{"formula": "ScPd3Ga", "sg": "#63", "xc": "r2SCAN", "occupation n_4p per Ga atom": 2.4, "occupied Ga 4p band center relative to the Fermi level [eV]": -3.24}
{"formula": "Sc2RhPt", "sg": "Fm-3m", "xc": "r2SCAN", "occupation n_3d per Sc atom": 1.8, "occupied Sc 3d band center relative to the Fermi level [eV]": -2.96, "occupation n_4d per Rh atom": 8.5, "occupied Rh 4d band center relative to the Fermi level [eV]": -2.73, "occupation n_5d per Pt atom": 9.0, "occupied Pt 5d band center relative to the Fermi level [eV]": -4.13}
{"formula": "ZnCrO(AsO4)", "sg": "Pnma", "xc": "r2SCAN+U", "occupation n_4p per As atom": 1.2, "centre of gravity of the occupied As 4p states with respect to the top of the valence band [eV]": -6.74, "occupation n_2p per O atom": 5.1, "centre of gravity of the occupied O 2p states with respect to the top of the valence band [eV]": -4.14}
{"formula": "Yb2MgRuO6", "sg": "#148", "xc": "r2SCAN", "occupation n_2p per O atom": 5.0, "centre of gravity of the occupied O 2p states with respect to the top of the valence band [eV]": -3.94}
{"formula": "Hf4PdGa3", "sg": "#25", "xc": "r2SCAN", "occupation n_4p per Ga atom": 2.5, "occupied Ga 4p band center relative to the Fermi level [eV]": -2.75}
{"formula": "CmMnSbO", "sg": "#129", "xc": "r2SCAN", "Cm 6d PDOS per atom integrated over occupied states": 1.4, "ε_6d − E_VBM (Cm, occupied states) [eV]": -4.45, "Cm 5f PDOS per atom integrated over occupied states": 7.1, "ε_5f − E_VBM (Cm, occupied states) [eV]": -3.19, "occupation n_3d per Mn atom": 5.5, "centre of gravity of the occupied Mn 3d states with respect to the top of the valence band [eV]": -3.29}
{"formula": "Ni9Ga2Te", "sg": "#123", "xc": "r2SCAN", "occupation n_3d per Ni atom": 8.9, "occupied Ni 3d band center relative to the Fermi level [eV]": -2.01, "occupation n_4s per Ga atom": 1.3, "occupied Ga 4s band center relative to the Fermi level [eV]": -7.53, "occupation n_4p per Ga atom": 2.5, "occupied Ga 4p band center relative to the Fermi level [eV]": -4.37}
{"formula": "Co3InSnS2", "sg": "#166", "xc": "r2SCAN", "occupation n_3d per Co atom": 7.9, "centre of gravity of the occupied Co 3d states with respect to the top of the valence band [eV]": -1.77, "occupation n_5s per In atom": 1.3, "centre of gravity of the occupied In 5s states with respect to the top of the valence band [eV]": -5.63, "occupation n_5p per In atom": 1.9, "occupation n_5s per Sn atom": 1.5}
{"formula": "C11H21N2O5P", "sg": "#4", "xc": "r2SCAN+rVV10", "occupation n_2p per O atom": 4.6, "centre of gravity of the occupied O 2p states with respect to the top of the valence band [eV]": -3.71, "occupation n_2p per N atom": 3.5, "centre of gravity of the occupied N 2p states with respect to the top of the valence band [eV]": -4.72}
{"formula": "MoAl", "sg": "#227", "xc": "r2SCAN", "occupation n_4d per Mo atom": 5.5, "occupied Mo 4d band center relative to the Fermi level [eV]": -2.38, "occupation n_3p per Al atom": 2.1, "occupied Al 3p band center relative to the Fermi level [eV]": -3.87}
{"formula": "Co2Rh5Pt2", "sg": "#12", "xc": "r2SCAN", "occupation n_3d per Co atom": 7.6, "occupied Co 3d band center relative to the Fermi level [eV]": -2.88, "occupation n_4d per Rh atom": 8.2, "occupied Rh 4d band center relative to the Fermi level [eV]": -2.89, "occupation n_5d per Pt atom": 8.9, "occupied Pt 5d band center relative to the Fermi level [eV]": -3.80}
{"formula": "CaBiS2F", "sg": "#129", "xc": "r2SCAN+rVV10", "occupation n_6s per Bi atom": 1.9, "centre of gravity of the occupied Bi 6s states with respect to the top of the valence band [eV]": -10.33, "occupation n_6p per Bi atom": 1.9, "centre of gravity of the occupied Bi 6p states with respect to the top of the valence band [eV]": -3.60, "occupation n_3p per S atom": 4.8, "centre of gravity of the occupied S 3p states with respect to the top of the valence band [eV]": -2.20}
{"formula": "Zr4Co3In16", "sg": "#123", "xc": "r2SCAN", "occupation n_4d per Zr atom": 3.2, "occupied Zr 4d band center relative to the Fermi level [eV]": -2.29, "occupation n_3d per Co atom": 8.1, "occupied Co 3d band center relative to the Fermi level [eV]": -1.56, "occupation n_5s per In atom": 1.0, "occupied In 5s band center relative to the Fermi level [eV]": -6.32}
{"formula": "Ag7S2ClF2", "sg": "#44", "xc": "r2SCAN", "occupation n_2p per F atom": 5.7, "centre of gravity of the occupied F 2p states with respect to the top of the valence band [eV]": -3.77}
{"formula": "PuO2(SO4)", "sg": "#14", "xc": "r2SCAN+U", "occupation n_6d per Pu atom": 1.5, "centre of gravity of the occupied Pu 6d states with respect to the top of the valence band [eV]": -3.85, "occupation n_5f per Pu atom": 4.8, "centre of gravity of the occupied Pu 5f states with respect to the top of the valence band [eV]": -1.80, "occupation n_3p per S atom": 1.2, "centre of gravity of the occupied S 3p states with respect to the top of the valence band [eV]": -5.98}
{"formula": "RuSbAs", "sg": "#14", "xc": "r2SCAN", "occupation n_4d per Ru atom": 7.5, "centre of gravity of the occupied Ru 4d states with respect to the top of the valence band [eV]": -2.27, "occupation n_5s per Sb atom": 1.6, "centre of gravity of the occupied Sb 5s states with respect to the top of the valence band [eV]": -9.18, "occupation n_5p per Sb atom": 3.0, "centre of gravity of the occupied Sb 5p states with respect to the top of the valence band [eV]": -3.20}
{"formula": "Y6Pd5Pt", "sg": "#65", "xc": "r2SCAN", "occupation n_4d per Y atom": 2.0, "occupied Y 4d band center relative to the Fermi level [eV]": -2.57, "occupation n_4d per Pd atom": 9.3, "occupied Pd 4d band center relative to the Fermi level [eV]": -3.41, "occupation n_5d per Pt atom": 9.0, "occupied Pt 5d band center relative to the Fermi level [eV]": -3.64}
{"formula": "LaFeGe3", "sg": "#107", "xc": "r2SCAN", "occupation n_4s per Ge atom": 1.4, "occupied Ge 4s band center relative to the Fermi level [eV]": -8.39, "occupation n_4p per Ge atom": 2.7, "occupied Ge 4p band center relative to the Fermi level [eV]": -3.05}
{"formula": "InBF4", "sg": "#62", "xc": "r2SCAN", "occupation n_2p per F atom": 5.5, "centre of gravity of the occupied F 2p states with respect to the top of the valence band [eV]": -4.48}
{"formula": "Zr3Se4", "sg": "#65", "xc": "r2SCAN", "occupation n_4d per Zr atom": 3.1, "occupied Zr 4d band center relative to the Fermi level [eV]": -3.50, "occupation n_4p per Se atom": 4.5, "occupied Se 4p band center relative to the Fermi level [eV]": -4.71}
{"formula": "LiMoS2", "sg": "#2", "xc": "r2SCAN", "occupation n_4d per Mo atom": 5.2, "centre of gravity of the occupied Mo 4d states with respect to the top of the valence band [eV]": -2.97, "occupation n_3p per S atom": 4.6, "centre of gravity of the occupied S 3p states with respect to the top of the valence band [eV]": -4.05}
{"formula": "KLiPu2O4", "sg": "#63", "xc": "r2SCAN+U", "occupation n_3p per K atom": 5.9, "centre of gravity of the occupied K 3p states with respect to the top of the valence band [eV]": -14.95, "occupation n_6d per Pu atom": 1.3, "centre of gravity of the occupied Pu 6d states with respect to the top of the valence band [eV]": -4.50, "occupation n_5f per Pu atom": 5.2, "centre of gravity of the occupied Pu 5f states with respect to the top of the valence band [eV]": -0.86}
{"formula": "SnReO4Cl", "sg": "#31", "xc": "r2SCAN+rVV10", "occupation n_5s per Sn atom": 1.8, "centre of gravity of the occupied Sn 5s states with respect to the top of the valence band [eV]": -3.39, "occupation n_5p per Sn atom": 1.0, "centre of gravity of the occupied Sn 5p states with respect to the top of the valence band [eV]": -3.09, "occupation n_5d per Re atom": 3.9, "centre of gravity of the occupied Re 5d states with respect to the top of the valence band [eV]": -5.59}
{"formula": "Y4Ru2Au", "sg": "#166", "xc": "r2SCAN", "occupation n_4d per Y atom": 2.0, "occupied Y 4d band center relative to the Fermi level [eV]": -1.79, "occupation n_4d per Ru atom": 7.6, "occupied Ru 4d band center relative to the Fermi level [eV]": -1.59, "occupation n_5d per Au atom": 9.5, "occupied Au 5d band center relative to the Fermi level [eV]": -5.28}